According to ωB97X-D3(BJ), gaseous MnCp(C2Me2)(CO)⁻ (quartet, anion of: (2-butyne)(carbonyl)(cyclopentadienyl)manganese) (remark: a ground state's spin is unsure) has a shortest Mn–C bond length (central atom to ligand) of 1.877 Å, a longest Mn–C distance from the central atom to a ligand of 2.948 Å, a C-Mn-C2Me2 angle of 106 degrees, a C–Mn–Cp bond angle of 106 deg and a C2Me2-Mn-Cp angle of 148 degrees.